Calculated properties

Task: estimate the HSE06 on r2SCAN geometries result for AlP (space group F-43m) doped with 7.6×10²⁰ cm⁻³ Sn occupying 3.12% of the Al sublattice (periodic dopants in the neutral charge state, lattice vectors of the r2SCAN-relaxed undoped host, spin-orbit effects omitted) (remark: not checked against measurements).
Answer: E$_{V}$(doped) − E$_{V}$(undoped) with the host cores aligned -0.036 eV, Bloch character retained by the valence band edge 99 %, percentage contribution of tin to the valence band maximum (VBM) 0.9 %, CBM shift upon doping, with host-core alignment -0.074 eV, retained spectral weight at the conduction band minimum (CBM) 99 % and Sn character of the CBM 4.6 %

Q: What does TASK on r2SCAN geometries give for SnO$_{2}$:I (P42/mnm, 2.08% of the O sublattice, [I] = 1.1×10²¹ cm⁻³) (supercell with periodic neutral dopants, lattice constants from r2SCAN for the undoped host, m site, no spin-orbit) (remark: not checked against measurements; another form is close in energy, and other methods may prefer it)?
A: The E$_{V}$(doped) − E$_{V}$(undoped) with the host cores aligned is -0.135 eV, the Bloch character retained by the valence band edge is 65 %, the percentage contribution of iodine to the valence band maximum (VBM) is 6.9 %, the CBM shift upon doping, with host-core alignment is -0.012 eV, the retained spectral weight at the conduction band minimum (CBM) is 96 % and the I character of the CBM is 2.1 %.

Q: What does LAK on r2SCAN geometries give for Pmc21 MgZnO$_{2}$ doped with 1.3×10^21 cm^-3 Ta on Mg sites (6.25% substitution) (ordered alloy, periodic array of neutral dopants, at the undoped r2SCAN lattice, site symmetry 1, no spin-orbit coupling) (remark: not checked against measurements; another form is close in energy, and other methods may prefer it)?
A: The E$_{V}$(doped) − E$_{V}$(undoped) with the host cores aligned is -0.045 eV, the Bloch character retained by the valence band edge is 80 %, the percentage contribution of tantalum to the valence band maximum (VBM) is 0.5 %, the CBM shift upon doping, with host-core alignment is 0.489 eV, the retained spectral weight at the conduction band minimum (CBM) is 52 % and the Ta character of the CBM is 28 %.

Task: estimate the LAK on r2SCAN geometries result for AlSb (space group F-43m) doped with 5.4×10²⁰ cm⁻³ Ge occupying 3.12% of the Al sublattice (neutral dopants in a periodic supercell, lattice constants fixed at the undoped r2SCAN+rVV10 values, without SOC) (remark: not checked against measurements).
Answer: E$_{V}$(doped) − E$_{V}$(undoped) with the host cores aligned -0.016 eV, Bloch character retained by the valence band edge 99 %, percentage contribution of germanium to the valence band maximum (VBM) 0.7 %, VB edge exchange splitting (minority spin minus majority spin) 0.013 eV, CBM shift upon doping, with host-core alignment 0.013 eV and retained spectral weight at the conduction band minimum (CBM) 83 %